Simulation summary

According to r²SCAN, monoclinic MnBe35Se36 in No. 8 has an E_f of -0.8 eV/atom. According to r²SCAN, Dy3TaO7 in C2221 has an E_f of -3.7 eV/atom. At the r²SCAN level, cubic In2Ni21P6 in No. 225 shows an E_f of -0.4 eV/atom. According to DFT-LDA, AlSb in F-43m has an E_f of -0.1 eV/atom. In the lab, it shows a formation enthalpy of -0.26 eV/atom (cubic, 298 K). At the r²SCAN level, monoclinic VCaRbO4 in No. 11 shows an E_f of -2.8 eV/atom. According to DFT-LDA, Ta2S in Pbcm has an E_f of -0.7 eV/atom. According to r²SCAN+rVV10, rhombohedral Bi4Ga4CdS in No. 160 has an E_f of -0.1 eV/atom. At the r²SCAN level, orthorhombic Cd2HgSr in No. 63 shows an E_f of -0.4 eV/atom. At the r²SCAN+rVV10 level, orthorhombic Ce3LiS6 in No. 36 shows an E_f of -2.0 eV/atom. At the r²SCAN+rVV10 level, monoclinic Cu4Bi5S10 in No. 12 shows an E_f of -0.4 eV/atom. At the HSE level, orthorhombic KSnO5As in No. 33 shows an E_f of -1.7 eV/atom. At the GGA-PBEsol level, hexagonal YSi2 in No. 191 shows an E_f of -0.6 eV/atom. At the r²SCAN level, tetragonal AlFe6Ge in No. 123 shows an E_f of -0.1 eV/atom. At the r²SCAN level, tetragonal InRu5Hf4 in No. 123 shows an E_f of -0.7 eV/atom. According to r²SCAN, rhombohedral AlGePo in No. 166 has an E_f of -0.2 eV/atom. At the r²SCAN level, orthorhombic VTi5 in No. 38 shows an E_f of 0.0 eV/atom.